Computed values

- gas-phase oxidative addition of Si<sub>2</sub>H<sub>6</sub> to the Ir amidinate Ir(Me-amd)(CO)<sub>2</sub> to give Ir(Me-amd)(SiH<sub>3</sub>)<sub>2</sub>(CO)<sub>2</sub>, Me-amd: N,N'-dimethylacetamidinate: r²SCAN-D4//ωB97X-D3(BJ) (remark: the same calculation in ωB97M-V missed its lab check on activation energies) activation enthalpy at 298 K (from separated reactants, singlet path) 34.3 kJ/mol